{"formula": "amorphous Si3N4 with 4.3 NH2 and 4.3 NH per nm²", "case": "reaction [C5H7O2]* + Mo(NtBu)2(NMe2)2 → NMe2* + [C5H7O2]Mo(NtBu)2(NMe2) (Mo(NtBu)2(NMe2)2 = bis(tert-butylimido)bis(dimethylamido)molybdenum) at a full inhibitor layer of acetylacetone (enol) (bound by Hacac + NH2* → C5H7O2* + NH3; 3.4 per nm²), less one molecule per cell,, 1.16 nm² cell", "xc": "ωB97M-V//r2SCAN+rVV10", "remark": "not checked against measurements; crowded by its periodic images; from a constrained structure, not a true saddle; its edge-sharing tetrahedra may be unusually reactive; one patch of a glass that a learned potential made; the slab has a lower form", "activation energy from the adsorbed state [eV]": 4.47}
{"formula": "Si(100)-(2×1), with one Cl on each dimer atom", "case": "etch step (*Si)SiCl3 + HCl(g) → *SiH + SiCl4(g) (HCl breaking the last Si-Si back bond; once the site has reacted with 2 HCl), 1.18 nm² cell", "xc": "RPBE//r2SCAN+rVV10", "remark": "r2SCAN+rVV10 missed its lab check on barriers; a higher saddle may lie on the way; a lower path may exist; includes the strain of a crowded layer; other bonds change too", "activation barrier relative to the adsorbed state [eV]": 2.17, "E_TS − E_separated reactants [eV]": 2.25, "reverse reaction barrier with the products still adsorbed [eV]": 4.79, "overall activation energy with desorption included, taken as the largest climb from any state to a later one [eV]": 2.25}
{"formula": "amorphous Al2O3 with 7.2 OH per nm², carrying the product of Mo(cht)(CO)3 → Mo(cht)(CO)2* + CO", "case": "reaction Mo(cht)(CO)2* + H2 → MoH(CO)2(cht·H)*, 1.11 nm² cell", "xc": "r2SCAN+rVV10", "remark": "not checked against measurements; a higher saddle may lie on the way; one patch of a glass that a learned potential made; the slab has a lower form", "activation energy from the adsorbed state [eV]": 1.22, "energy of the transition state with respect to the separated reactants [eV]": 1.08}
{"formula": "hydroxylated α-cristobalite SiO2(101) (4.9 OH/nm², single silanols)", "case": "etch step (*O)3SiF + SF4(g) → (*O)2SiF2 + *OSF3 (SF4 breaking the Si-O back bond), 1.63 nm² cell", "xc": "HSE06-D3(BJ)//r2SCAN+rVV10 with a ωB97M-V cluster correction", "remark": "r2SCAN+rVV10 missed its lab check on barriers", "activation barrier relative to the adsorbed reactants [eV]": 1.38, "energy of the transition state with respect to the infinitely separated reactants [eV]": 0.86, "activation energy of the reverse reaction [eV]": 0.26}
{"formula": "amorphous MoO3 with 4.1 OH/nm² (model of the native oxide on Mo)", "case": "reaction O-H* + HfCl4 → O-HfCl3* + HCl, 1.46 nm² cell", "xc": "ωB97M-V//r2SCAN+rVV10", "remark": "r2SCAN+rVV10 missed its lab check on barriers; one patch of a glass that a learned potential made", "activation energy from the adsorbed state [eV]": 0.67, "energy of the transition state with respect to the separated reactants [eV]": -0.44}
{"formula": "bare Ir(111)", "case": "etch step O2(g) → O (on 1 Ir) + O (on 3 Ir) (O2 breaking its O-O bond), 1.02 nm² cell", "xc": "r2SCAN+rVV10", "remark": "not checked against measurements", "activation barrier relative to the adsorbed state [eV]": 0.14, "E_TS − E_separated reactants [eV]": -1.22, "E_a,rev [eV]": 1.34}
{"formula": "Si0.5Ge0.5(100)-(2×1), with one H on each dimer atom", "case": "etch step (*Ge)(*GeH)(*Si)SiH + HCl(g) → (*GeH)(*Si)SiHCl + *GeH (HCl breaking the Si-Ge back bond), at the Si that starts bonded to H at 1.49, Si at 2.36, Ge at 2.40 and Ge at 2.45 Å, whose 2.40 Å bond breaks, 1.22 nm² cell", "xc": "rev-vdW-DF2//r2SCAN+rVV10", "remark": "r2SCAN+rVV10 missed its lab check on barriers; a lower path may exist; one random arrangement of the alloy", "activation barrier relative to the adsorbed reactants [eV]": 1.25, "energy of the transition state with respect to the infinitely separated reactants [eV]": 1.05, "activation energy of the reverse reaction [eV]": 1.09, "overall forward barrier (maximum energy rise between any two states in reaction order) [eV]": 1.25}
{"formula": "amorphous Ta2O5 surface bearing 4.7 OH groups per nm²", "case": "reaction O-H* + MoO2Br2 → O-MoOBr2(OH)*, 1.27 nm² cell", "xc": "rev-vdW-DF2//r2SCAN+rVV10", "remark": "r2SCAN+rVV10 missed its lab check on barriers; a higher saddle may lie on the way; includes a surface proton's move; one patch of a glass that a learned potential made; other bonds change too; the slab has a lower form", "activation energy from the adsorbed state [eV]": 0.16}
{"formula": "BPSG with an atomic ratio B:P:Si = 3:2:14 (modeled as Si28B6P4O75)", "case": "reaction P=O + NH3 → P(NH2)-OH of one molecule with one P=O bond, at one 1.46 Å bond picked for a low product, with the attacked P bonded to 4 O, and the double bond's O to 1 P", "xc": "r2SCAN on r2SCAN+rVV10 geometries", "remark": "barely checked against measurements; the glass is a bond-switching model; other bonds change too; probably about 0.2 eV too low, to judge by coupled cluster on molecules; includes the molecule's move from another atom, where it may react more easily", "E_act with respect to the molecule's most favorable state next to the bond [eV]": 3.45}
{"formula": "monoclinic ZrO2(-111), hydroxylated (4.5 bridging OH per nm²)", "case": "reaction C5H7O2* + H2O → Hacac + OH* at a full inhibitor layer of acetylacetone (enol) (bound by Hacac + OH* → C5H7O2* + H2O; 3.0 per nm²), 1.33 nm² cell", "xc": "ωB97M-V//r2SCAN+rVV10", "remark": "r2SCAN+rVV10 missed its lab check on layers' densities and losses", "activation energy from the adsorbed state [eV]": 1.58, "energy of the transition state with respect to the separated reactants [eV]": 0.74, "reaction energy to the fully separated products, referenced to the separated reactants [eV]": 1.18}
{"formula": "clean (10-10) facet of AlN", "case": "etch step *AlBr + HBr(g) → *AlBr-Br + H (on 1 N) (HBr splitting its H-Br bond; once the site has reacted with 1 HBr), 0.93 nm² cell", "xc": "rev-vdW-DF2//r2SCAN+rVV10", "remark": "not checked against measurements; a barrierless path may exist", "activation barrier (from an intermediate) [eV]": 0.19, "energy of the transition state with respect to the infinitely separated reactants [eV]": -0.70}
{"formula": "model native oxide of Cu: Cu2O(100), bridging OH coverage 5.6 per nm²", "case": "reaction [C4H9O3P]H* + MoCl5 → [C4H9O3P]MoCl4* + HCl at a full inhibitor layer of butylphosphonic acid (bound by BuPO3H2 + OH* → PC4H10O3* + H2O; 5.6 per nm²), less one molecule per cell,, 1.43 nm² cell", "xc": "r2SCAN+rVV10", "remark": "not checked against measurements; from a constrained structure, not a true saddle; its electronic state is in doubt; the adsorbed precursor is ionized, so this holds only at about one per cell; the reference layer relaxed to a lower form; the true top may be higher", "activation energy from the adsorbed state [eV]": 1.90}